Calculated properties

* tetragonal (P42/nmc) ZrO2 with Ni on 9.38% of the cation sites and compensating vacancies on 4.69% of the O sites, stress-free, one quasi-random Zr29Ni3O61 cell: r²SCAN+rVV10 mean BEC of Ni 2.19 e, mean BEC of Zr 5.37 e, mean BEC of O -2.66 e
* Ni-doped monoclinic Hf0.5Zr0.5O2 (P21/c) with Ni on 6.25% of cation sites and charge-compensating vacancies on 3.12% of O sites, zero pressure, one Hf15Zr15Ni2O62 SQS: r²SCAN+rVV10 mean BEC of Ni 2.08 e, mean BEC of Hf 5.14 e, mean BEC of Zr 5.20 e, mean BEC of O -2.57 e
* Ni-doped monoclinic Hf0.5Zr0.5O2 (P21/c) with Ni on 9.38% of cation sites and charge-compensating vacancies on 4.69% of O sites, zero pressure, one Zr15Hf14Ni3O61 SQS: r²SCAN+rVV10 mean BEC of Ni 2.11 e, mean BEC of Hf 5.12 e, mean BEC of Zr 5.19 e, mean BEC of O -2.55 e
* Ni-doped monoclinic HfO2 (P21/c) with Ni on 9.38% of cation sites and charge-compensating vacancies on 4.69% of O sites, zero pressure, one Hf29Ni3O61 SQS: r²SCAN+rVV10 (remark: an electronic state is unsure) mean BEC of Ni 2.15 e, mean BEC of Hf 5.06 e, mean BEC of O -2.51 e